First-principles data

Q: What does r²SCAN give for MoTaBa2N5 (Cmc2_1, #36)?
A: The shear modulus is 36.2 GPa, the Young's modulus is 95.8 GPa, the Poisson ratio is 0.32, the density is 6.86 g/cm³, the hydrostatic bulk modulus is 89.0 GPa and the universal anisotropy index is 2.2.

Q: What does r²SCAN give for CaAg6F12 (P1)?
A: The shear modulus is 12.0 GPa, the Young's modulus is 33.2 GPa, the Poisson ratio is 0.38, the density is 5.28 g/cm³, the hydrostatic bulk modulus is 39.4 GPa and the universal anisotropy index is 2.5.

Q: What does r²SCAN give for CoGdB4 (Pbam, #55)?
A: The shear modulus is 175 GPa, the Young's modulus is 405 GPa, the Poisson ratio is 0.16, the density is 7.42 g/cm³, the hydrostatic bulk modulus is 195 GPa and the universal anisotropy index is 0.21.

Q: What does r²SCAN+U give for MoFeSr4O8 (C2/m, #12)?
A: The shear modulus is 69.3 GPa, the Young's modulus is 177 GPa, the Poisson ratio is 0.28, the density is 5.37 g/cm³, the hydrostatic bulk modulus is 133 GPa and the universal anisotropy index is 0.08.